Calculated properties

PET-MAD-S 1.6 (machine-learned potential) run on K2HgSnSe4 (space group I-42m), -1.5% biaxial strain in the (001) plane finished: strain energy = 1.876 meV per atom, direction-averaged in-plane stress σip (positive for tension) = -0.729 GPa
Stillinger-Weber (force field) run on Cd1 Se4 Zn3 (space group R3m), (11-20)-plane biaxial strain: +2.4% finished: strain energy = 9.620 meV per atom, direction-averaged in-plane stress σip (positive for tension) = 2.664 GPa
vdW-DF2 run on B4N3P (space group Cm), -1.5% biaxial strain in the (001) plane, other dimensions held finished: strain energy = 7.723 meV per atom, direction-averaged in-plane stress σip (positive for tension) = -10.86 GPa
MS2 run on Cd1 Te1, ε = +3% along [001], all other strain components zero finished: strain energy = 4.884 meV per atom, tension-positive uniaxial stress = 1.511 GPa
r2SCAN meta-GGA run on Al1 Cs1 S2 (space group C2/c), uniaxially strained by +2.4% along [010] finished: strain energy = 1.011 meV per atom, tension-positive uniaxial stress = 0.427 GPa
DFT (PBEsol) run on Cd1 Mg2 Se4 Zn1 (space group Cm), (001)-plane biaxial strain: -1.6% finished: strain energy = 2.785 meV per atom, direction-averaged in-plane stress σip (positive for tension) = -1.102 GPa
MACE-MPA-0 (machine-learned potential) run on Mg2 S1 Se1 (space group R-3m), (0001)-plane biaxial strain: -2% finished: strain energy = 7.504 meV per atom, direction-averaged in-plane stress σip (positive for tension) = -3.252 GPa
GFN1-xTB (tight binding) run on GeSi3 (space group P-6m2), -1% biaxial strain in the (0001) plane finished: strain energy = 2.556 meV per atom, direction-averaged in-plane stress σip (positive for tension) = -1.830 GPa
DFT (PBEsol) run on Bi2 Nb1 Ta1 (space group Pmm2), (010)-plane biaxial strain: -1% finished: strain energy = 1.849 meV per atom, direction-averaged in-plane stress σip (positive for tension) = -1.286 GPa
r2SCAN meta-GGA run on γ-Si3N4 (space group Fd-3m), uniaxially strained by +4.5% along [111] finished: strain energy = 38.00 meV per atom, tension-positive uniaxial stress = 32.21 GPa
revTPSS run on Li2 Nb1 O6 Ta1 (space group Amm2), (001)-plane biaxial strain: -0.5% finished: strain energy = 0.360 meV per atom, direction-averaged in-plane stress σip (positive for tension) = -0.684 GPa
MACE-MPA-0 (machine-learned potential) run on LaPdGe2Si (space group I4mm), -1% biaxial strain in the (100) plane finished: strain energy = 1.840 meV per atom, direction-averaged in-plane stress σip (positive for tension) = -1.502 GPa
DFT (PBEsol) run on AlSiCN (space group P3m1), -2.4% biaxial strain in the (0001) plane finished: strain energy = 21.06 meV per atom, direction-averaged in-plane stress σip (positive for tension) = -13.94 GPa
rSCAN run on Al2 B1 P3 (space group P3m1), uniaxially strained by +1% along [0001] finished: strain energy = 1.201 meV per atom, tension-positive uniaxial stress = 2.228 GPa
PET-MAD-S 1.6+D3(BJ) (machine-learned potential) run on C3 Ca3 Se1 (space group Cmmm), uniaxially strained by +1% along [010] finished: strain energy = 1.135 meV per atom, tension-positive uniaxial stress = 1.726 GPa
DFT (PBEsol) run on Cd2 S1 Te1 (space group P-4m2), ε = +3.6% along [100], all other strain components zero finished: strain energy = 8.271 meV per atom, tension-positive uniaxial stress = 2.595 GPa